First-principles data

| compound | symmetry | method | theoretical electronic band gap [eV] |
|---|---|---|---|
| F3GeK | P2_1/m, No. 11 | HSE | 4.81 |
| CaGa2Sb2 | P6_3/mmc, No. 194 | HSE | 0.00 |
| Cs3CaCr2Br9 | P-3m1 | HSE | 1.51 |
| LaSSe | I4/mmm, No. 139 | HSE | 0.00 |
| Br2Cl4HfK2 | C2/m, No. 12 | HSE | 5.05 |
| As2CoLaRh | P4/nmm, No. 129 | r²SCAN | 0.00 |
| AuSbOS | P21 | HSE | 2.79 |
| BeCr4S8Zn | F-43m, No. 216 | HSE | 2.39 |